When copper silver bromide (CuAg<sub>3</sub>Br<sub>4</sub>) in P-43m is calculated with r²SCANh (remark: doubtful: it includes the strain energy of another functional's geometry), the ΔE<sub>mix</sub> vs. F-43m CuBr and F-43m AgBr is 3.509 meV atom⁻¹.